DFT results

When ScIrSn [P6₃/mmc, no. 194] is calculated with r2SCAN, the mean atomic volume is 18.5 Å^3/atom.

We ran r2SCAN on ScCu4 [I4/m] and found that its mean atomic volume is 13.2 Å^3/atom.